Calculated properties

crystalline Os₃Ni/HfO₂ interface, with 2 interfacial O atoms per nm² / r2SCAN (remark: a learned potential made the glass; this method failed its lab check) / effective gate work function φm,eff: 4.997 eV
crystalline TiWC₂/HfO₂ interface, with 2 interfacial O atoms per nm² / r2SCAN (remark: a learned potential made the glass; this method failed its lab check) / effective gate work function φm,eff: 5.009 eV
crystalline MoZrN₂/HfO₂ interface, with 4.5 interfacial O atoms per nm² / r2SCAN (remark: a learned potential made the glass; this method failed its lab check) / effective gate work function φm,eff: 4.729 eV
crystalline Hf on amorphous ZrO2 with 2 O/nm² between them / r2SCAN (remark: a learned potential made the glass; this method failed its lab check) / effective gate work function φm,eff: 3.498 eV
Re₃Ta/ZrO₂ interface / r2SCAN (remark: a learned potential made the glass; this method failed a lab check: effective work function on HfO₂) / effective gate work function φm,eff: 4.104 eV
crystalline Nb3Ru on amorphous HfO2 / r2SCAN (remark: a learned potential made the glass; this method failed its lab check) / effective gate work function φm,eff: 3.976 eV
crystalline Ti₃MoN₄/ZrO₂ interface, with 2 interfacial O atoms per nm² / r2SCAN (remark: a learned potential made the glass; this method failed its lab check) / effective gate work function φm,eff: 4.077 eV
crystalline Ti₃NbC₄/ZrO₂ interface, with 2 interfacial O atoms per nm² / r2SCAN (remark: a learned potential made the glass; this method failed its lab check) / effective gate work function φm,eff: 3.640 eV
Zn₃Hf/Al₂O₃ interface / r2SCAN (remark: a learned potential made the glass; this method failed a lab check: effective work function on HfO₂) / effective gate work function φm,eff: 3.957 eV
Cr₃Mg/HfO₂ interface / r2SCAN (remark: a learned potential made the glass; this method failed a lab check: effective work function on HfO₂) / effective gate work function φm,eff: 3.267 eV
Tl3Ni on amorphous ZrO2 / r2SCAN (remark: a learned potential made the glass; this method failed a lab check: effective work function on HfO₂) / effective gate work function φm,eff: 3.890 eV
largely disordered Pb3Ca on amorphous ZrO2 / r2SCAN (remark: a learned potential made the glass; this method failed its lab check) / effective gate work function φm,eff: 3.581 eV
La/HfO₂ interface / r2SCAN (remark: a learned potential made the glass; this method failed a lab check: effective work function on HfO₂) / effective gate work function φm,eff: 3.217 eV
crystalline TiW/Al₂O₃ interface, with 2 interfacial O atoms per nm² / r2SCAN (remark: a learned potential made the glass; this method failed its lab check) / effective gate work function φm,eff: 4.090 eV
crystalline HfC/ZrO₂ interface, with 7 interfacial O atoms per nm² / r2SCAN (remark: a learned potential made the glass; this method failed its lab check) / effective gate work function φm,eff: 3.617 eV
crystalline NbC/HfO₂ interface / r2SCAN (remark: a learned potential made the glass; this method failed its lab check) / effective gate work function φm,eff: 4.048 eV
crystalline Ta₃ScN₄/ZrO₂ interface, with 4.5 interfacial O atoms per nm² / r2SCAN (remark: a learned potential made the glass; this method failed its lab check) / effective gate work function φm,eff: 4.229 eV
Zr₃Pd/Al₂O₃ interface / r2SCAN (remark: a learned potential made the glass; this method failed a lab check: effective work function on HfO₂) / effective gate work function φm,eff: 3.867 eV
Zr₃Ag/SiO₂ interface / r2SCAN (remark: a learned potential made the glass) / effective gate work function φm,eff: 3.778 eV / metal work function after separation from the dielectric: 3.630 eV
In₃Cu/HfO₂ interface / r2SCAN (remark: a learned potential made the glass; this method failed a lab check: effective work function on HfO₂) / effective gate work function φm,eff: 4.062 eV
largely disordered Ba₃Mo/Al₂O₃ interface, with 7 interfacial O atoms per nm² / r2SCAN (remark: a learned potential made the glass; this method failed its lab check) / effective gate work function φm,eff: 2.960 eV
largely disordered MgRe on amorphous HfO2 / r2SCAN (remark: a learned potential made the glass; this method failed its lab check) / effective gate work function φm,eff: 3.557 eV
largely disordered Ti₃Ni/HfSiO₄ interface, with 4.5 interfacial O atoms per nm² / r2SCAN (remark: a learned potential made the glass; this method failed its lab check) / effective gate work function φm,eff: 3.661 eV
largely disordered BeW/Al₂O₃ interface, with 4.5 interfacial O atoms per nm² / r2SCAN (remark: a learned potential made the glass; this method failed its lab check) / effective gate work function φm,eff: 4.412 eV
Co₃Ru/ZrO₂ interface / r2SCAN (remark: a learned potential made the glass; this method failed a lab check: effective work function on HfO₂) / effective gate work function φm,eff: 4.505 eV
Ba₃Ti/ZrO₂ interface / r2SCAN (remark: a learned potential made the glass; this method failed a lab check: effective work function on HfO₂) / effective gate work function φm,eff: 3.531 eV
crystalline Zr₃AlN₄/Al₂O₃ interface, with 2 interfacial O atoms per nm² / r2SCAN (remark: a learned potential made the glass; this method failed its lab check) / effective gate work function φm,eff: 3.277 eV
crystalline VW/HfO₂ interface, with 4.5 interfacial O atoms per nm² / r2SCAN (remark: a learned potential made the glass; this method failed its lab check) / effective gate work function φm,eff: 4.083 eV
crystalline W₃TiN₄/Al₂O₃ interface, with 2 interfacial O atoms per nm² / r2SCAN (remark: a learned potential made the glass; this method failed its lab check) / effective gate work function φm,eff: 3.913 eV
crystalline HfNbN₂/Al₂O₃ interface, with 4.5 interfacial O atoms per nm² / r2SCAN (remark: a learned potential made the glass; this method failed its lab check) / effective gate work function φm,eff: 4.705 eV
largely disordered Zr₃Al/ZrO₂ interface, with 7 interfacial O atoms per nm² / r2SCAN (remark: a learned potential made the glass; this method failed its lab check) / effective gate work function φm,eff: 3.468 eV
largely disordered Zr₃Ni/ZrO₂ interface, with 4.5 interfacial O atoms per nm² / r2SCAN (remark: a learned potential made the glass; this method failed its lab check) / effective gate work function φm,eff: 3.676 eV